{"compound": "As₂BaRb₄Se", "space_group": "No. 140", "method": "r²SCAN+rVV10", "ΔEf [eV per atom]": -0.9}
{"compound": "GeIr₃Mg₂", "space_group": "No. 123", "method": "DFT (r2SCAN)", "magnetization M [μB per atom]": 0.0}
{"compound": "Ba₂Nb₄O₉Zr", "space_group": "No. 123", "method": "DFT (r2SCAN)", "r2SCAN logarithmically averaged phonon energy ħω_log [meV]": 29.6, "electron–phonon coupling constant times mean square phonon energy in r2SCAN [meV²]": 314}
{"compound": "Br₂Li₄Se", "space_group": "No. 160", "method": "r²SCAN+D4", "theoretical minimum direct energy gap [eV]": 3.75}
{"compound": "skutterudite NiP₃", "method": "PBEsol, Reuss's bound at 300 K", "bulk modulus in the Reuss approximation at 300 K calculated with the PBEsol functional [GPa]": 130.2}
{"compound": "CaH₄I₂Si₂", "space_group": "No. 12", "method": "r²SCAN, averaged at 300 K", "average effective mass of holes [m0]": 0.54}
{"compound": "Br₁₁Ge₄Li₃", "space_group": "No. 2", "method": "r²SCAN+D4", "density ρ [g cm⁻³]": 3.83, "formation energy with respect to competing phases [meV per atom]": 25}
{"compound": "BPSe4", "space_group": "I222", "method": "DFT (r2SCAN)", "electron effective mass [m0]": 0.77}
{"compound": "IInLi", "space_group": "No. 129", "method": "r²SCAN+rVV10, for the best-conducting or the mean polarisation", "ħω_p of the lowest plasmon (most conductive polarisation or polarisation average) [eV]": 3.80}
{"compound": "HfRb₂Se₃", "space_group": "No. 15", "method": "r²SCAN+rVV10", "volume per atom [Å³ per atom]": 34}
{"compound": "BiNbO₆Sr₂", "space_group": "No. 7", "method": "a calculation of effective masses (r²SCAN on HSE06's structure, without spin-orbit coupling)", "absolute VBM offset between spin channels [eV]": 0.00}
{"compound": "LiGaCl4", "space_group": "I-4", "method": "DFT (r2SCAN)", "theoretical energy band gap [eV]": 5.4}
{"compound": "CaNi", "space_group": "No. 166", "method": "DFT (r2SCAN)", "density ρ [g cm⁻³]": 3.32, "atomisation energy per atom [eV per atom]": 3.48, "total DOS at the Fermi energy [per eV per atom]": 0.647}
{"compound": "CrO₄Zn", "space_group": "No. 63", "method": "r²SCAN+rVV10", "minimum optical vibrational frequency [1/cm]": 120, "highest Γ-point phonon frequency including LO–TO splitting [1/cm]": 1024, "combined spectral width of the hyperbolic regions [1/cm]": 347}
{"compound": "MoSeS", "space_group": "P3m1", "method": "vdW-DF3-opt2", "volume per atom [Å³ per atom]": 19}
{"compound": "AuBaSr₂", "space_group": "No. 166", "method": "DFT (r2SCAN)", "density ρ [g cm⁻³]": 4.38, "atomisation energy per atom [eV per atom]": 2.66}